First-principles data

HSE06 predicts that P on N's site in h-BN (space group P63/mmc) has a zero phonon line (hole capture at charge -1) of 4.91 eV, a relaxation energy (hole capture at charge -1) of 0.63 eV, a mean phonon energy (hole capture at charge -1) of 84 meV, a lower bound on the Huang Rhys factor (hole capture at charge -1) of 7.5, a classical barrier to nonradiative capture (hole capture at charge -1) of 7.21 eV and an emission peak if radiative (hole capture at charge -1) of 4.27 eV. r2SCAN with HSE06 band edges gives Au incorporated on the Ga sublattice in CuAu-ordered GaAlAs<sub>2</sub> (an ordered alloy) a zero phonon line (hole capture at charge -2) of 1.04 eV, a relaxation energy (hole capture at charge -2) of 0.10 eV and an emission width at 300 K (hole capture at charge -2) of 0.17 eV. DD-RSH-CAM gives interstitial Co in HfO2 (space group Pca21) (remark: a lower state may be missing; this method missed its lab check on levels) a zero phonon line (hole capture at charge +1) of 4.41 eV, a relaxation energy (hole capture at charge +1) of 1.22 eV, a mean phonon energy (hole capture at charge +1) of 62 meV, a lower bound on the Huang Rhys factor (hole capture at charge +1) of 19.7, a classical barrier to nonradiative capture (hole capture at charge +1) of 2.09 eV and an emission peak if radiative (hole capture at charge +1) of 3.19 eV. r2SCAN with HSE06 band edges gives Pb incorporated on the Al sublattice in corundum (aluminum oxide) (remark: this method missed its lab check on levels) a zero phonon line (hole capture at charge 0) of 4.11 eV, a relaxation energy (hole capture at charge 0) of 1.25 eV, a mean phonon energy (hole capture at charge 0) of 75 meV, a lower bound on the Huang Rhys factor (hole capture at charge 0) of 16.7, a classical barrier to nonradiative capture (hole capture at charge 0) of 1.64 eV and an emission width at 300 K (hole capture at charge 0) of 0.76 eV. HSE06 gives Cr incorporated on the W sublattice in 2H-tungsten disulfide (remark: this method missed its lab check on levels) a zero phonon line (hole capture at charge -1) of 0.90 eV. r2SCAN with HSE06 band edges gives Co incorporated on the C sublattice in 4H-silicon carbide (on the 2a site with 4 Si neighbours at a mean 1.89 Å) (remark: a charge may not be stable; this method missed its lab check on levels) a zero phonon line (hole capture at charge 0) of 2.37 eV, a relaxation energy (hole capture at charge 0) of 0.63 eV, a mean phonon energy (hole capture at charge 0) of 55 meV, a lower bound on the Huang Rhys factor (hole capture at charge 0) of 11.4, a classical barrier to nonradiative capture (hole capture at charge 0) of 1.21 eV and an emission width at 300 K (hole capture at charge 0) of 0.49 eV. DD-RSH-CAM gives Cr incorporated on the Sc sublattice in ScAl<sub>7</sub>N<sub>8</sub> (space group Cm) (an ordered alloy) (remark: this method missed its lab check on levels) a zero phonon line (electron capture at charge +1) of 3.24 eV, a relaxation energy (electron capture at charge +1) of 1.01 eV, a mean phonon energy (electron capture at charge +1) of 96 meV, a lower bound on the Huang Rhys factor (electron capture at charge +1) of 10.6, a classical barrier to nonradiative capture (electron capture at charge +1) of 1.24 eV and an emission peak if radiative (electron capture at charge +1) of 2.23 eV. DD-RSH-CAM gives Er incorporated on the Ti sublattice in anatase titanium dioxide (remark: this method missed its lab check on levels) a zero phonon line (electron capture at charge 0) of 2.91 eV, a relaxation energy (electron capture at charge 0) of 1.63 eV, a mean phonon energy (electron capture at charge 0) of 57 meV, a lower bound on the Huang Rhys factor (electron capture at charge 0) of 28.5, a classical barrier to nonradiative capture (electron capture at charge 0) of 0.25 eV and an emission peak if radiative (electron capture at charge 0) of 1.28 eV. HSE06 predicts that H incorporated on the O sublattice in Cu<sub>2</sub>O (copper(I) oxide) (space group Pn-3m) (remark: a charge may not be stable; this method missed its lab check on levels) has a zero phonon line (hole capture at charge 0) of 1.31 eV, a relaxation energy (hole capture at charge 0) of 0.62 eV, a mean phonon energy (hole capture at charge 0) of 48 meV, a classical barrier to nonradiative capture (hole capture at charge 0) of 0.19 eV, an emission peak if radiative (hole capture at charge 0) of 0.69 eV and an emission width at 300 K (hole capture at charge 0) of 0.48 eV. DD-RSH-CAM predicts that interstitial Ru in In<sub>4</sub>AsP<sub>3</sub> (space group P-43m) (an ordered alloy) (remark: a lower state may be missing; this method missed its lab check on levels) has a zero phonon line (hole capture at charge 0) of 0.94 eV, a relaxation energy (hole capture at charge 0) of 0.30 eV, a mean phonon energy (hole capture at charge 0) of 16 meV, a lower bound on the Huang Rhys factor (hole capture at charge 0) of 19.0, a classical barrier to nonradiative capture (hole capture at charge 0) of 0.35 eV and an emission peak if radiative (hole capture at charge 0) of 0.64 eV. r2SCAN with HSE06 band edges gives interstitial Si in hexagonal La2O3 (space group P-3m1) (remark: a lower state may be missing) a zero phonon line (hole capture at charge 0) of 3.80 eV, a relaxation energy (hole capture at charge 0) of 0.83 eV, a mean phonon energy (hole capture at charge 0) of 56 meV, a classical barrier to nonradiative capture (hole capture at charge 0) of 2.66 eV and an emission width at 300 K (hole capture at charge 0) of 0.57 eV. HSE06 predicts that interstitial Ru in zinc blende cadmium sulphide (remark: a lower state may be missing; this method missed its lab check on levels) has a zero phonon line (electron capture at charge +2) of 1.14 eV, a relaxation energy (electron capture at charge +2) of 0.41 eV, a mean phonon energy (electron capture at charge +2) of 29 meV, a lower bound on the Huang Rhys factor (electron capture at charge +2) of 14.0, a classical barrier to nonradiative capture (electron capture at charge +2) of 0.33 eV and an emission peak if radiative (electron capture at charge +2) of 0.73 eV.